amorphous SiO2 surface with 4.1 OH groups per nm², band of the bend of OH bonded to Si (mixed with the Si-O stretch of OH bonded to Si; motion of the slab's own bonds; the higher in wavenumber of 2 such; one mode per cell) at the reacting site before the step O-H* + SiMe3Cl → O-SiMe2Cl* + CH4, 1.5 nm² surface cell / r²SCAN+rVV10 (remark: one small patch, and a learned potential made the glass; less sure, as it couples to atoms that were held) / share of the named motion in the band: 61 %
Si(001)-2×1 surface without adsorbates, band of the rock of SiH2 bonded to two Si (mixed with the wag of H bonded to two Si; motion of the slab's own bonds; one mode per cell) at the reacting site after the step Si2H6(g) → Si2H5* + H* (at the two atoms of one dimer (bare Si and bare Si)), 2.4 nm² surface cell / r²SCAN+rVV10 (remark: the product may have lower forms) / share of the named motion in the band: 26 %
hydroxylated (0001) surface of α-Al2O3 at a bridging OH coverage of 15.3 nm⁻², band of the symmetric Si-C stretch of CH3 bonded to Si (mixed with the skeletal bend at Al bonded to six O; one mode per cell) at the reacting site after the step O-H* + SiMe3Cl → O-SiMe3* + HCl, 1.4 nm² surface cell / r²SCAN+rVV10 (remark: the product may have lower forms; less sure, as it couples to atoms that were held) / share of the named motion in the band: 40 %
β-Si3N4(0001) surface terminated with 6.0 NH2 and 6.0 NH per nm², band of the twist of NH2 bonded to two Si (mixed with the Mo-N stretch of N bonded to Mo and Si; one mode per cell) at the reacting site before the step N-MoF5* + NH3 → N-MoF4(NH2)* + HF (earlier: MoF6 binds at N-H and loses F as HF; one surface proton had also moved), 1.5 nm² surface cell / r²SCAN+rVV10 / share of the named motion in the band: 58 %